Calculated properties

PBE gives V$_{2}$NbTa$_{5}$C$_{8}$ (space group P2/m, No. 10) (uniaxial strain ε = +1.5% along [100]) a density of states within about 0.4 eV of the Fermi level of 0.398 states/eV per atom, an energy relative to the unstrained cell of 3.724 meV/atom and a uniaxial stress, positive in tension of 7.406 GPa.

PBEsol predicts that stannite-type copper zinc germanium selenide has a formation energy of -0.34 eV per atom.